DFT results

PdRuF6 (R-3, #148) by r2SCAN+rVV10 → atomic volume 13 Å^3/atom
NaLuF4 (I41/amd) by DFT (r2SCAN) → atomic volume 13 Å^3/atom
Ra2TeF2 (P-3m1) by r2SCANh → atomic volume 32 Å^3/atom
Zr2H3 (Ia-3d, #230) by DFT (PBEsol) → atomic volume 10 Å^3/atom